Computed values

Calculations on the (001) surface of IrCo4 (space group I4/mmm) (8.5 Å film) with LDA (remark: doubtful: it includes the strain energy of another functional's geometry) yield a surface energy γ of 3.56 J/m^2.
Calculations on the (11-20) surface of LaAg2Sn (space group P63/mmc) (11.9 Å film) with r²SCAN+SOC (remark: doubtful: it includes the strain energy of another functional's geometry) yield a surface energy γ of 0.94 J/m^2.
Calculations on a (001) slab of barium copper hafnium selenide (BaCu$_{2}$HfSe$_{4}$) (space group I222) (8.5 Å film) with r²SCAN+SOC (remark: doubtful: it includes the strain energy of another functional's geometry) yield a surface energy γ of 0.24 J/m^2.
With r2SCAN, we obtain for a (100) slab of Sc-Au-Ag compound ScAuAg (space group P4/nmm) (3.5 Å film) a surface energy γ of 1.42 J/m^2.
Calculations on a (001) slab of barium metatitanate (BaTiO$_{3}$) (space group C2/c) (5.9 Å film) with r²SCAN+D3(BJ)-ATM yield a surface energy γ of 0.68 J/m^2.
With PBEsol, we obtain for the (010) surface of SrSn5Te6 (space group C2/m) (6.7 Å film) a surface energy γ of 0.53 J/m^2.
Calculations on a (100) slab of tantalum cobalt boride (TaCo$_{2}$B$_{4}$) (space group Immm) (7.6 Å film) with BEEF-vdW (remark: doubtful: it includes the strain energy of another functional's geometry) yield a surface energy γ of 3.35 J/m^2.
Calculations on the (10-10) surface of β-SrCN2 (space group R-3m) (6.8 Å film) with PET-MAD-S 1.6 (machine-learned potential) yield a surface energy γ of 0.98 J/m^2.
Calculations on a (10-10) slab of Sc-Ti-Ir compound ScTiIr (space group P-62m) (15.0 Å film) with r²SCAN+SOC yield a surface energy γ of 2.14 J/m^2.
With HSE06, we obtain for a (100) slab of magnesium cadmium sulfide (MgCdS$_{2}$) (space group Pna2$_{1}$) (7.1 Å film) a surface energy γ of 0.45 J/m^2.
Calculations on a (001) slab of W-Pd compound WPd$_{4}$ (space group I4/m) (7.6 Å film) with HSE06 (remark: doubtful: it includes the strain energy of another functional's geometry) yield a surface energy γ of 2.15 J/m^2.
Calculations on the (11-20) surface of La2Au6Al (space group P-3m1) (9.4 Å film) with r²SCAN+SOC (remark: doubtful: it includes the strain energy of another functional's geometry) yield a surface energy γ of 0.94 J/m^2.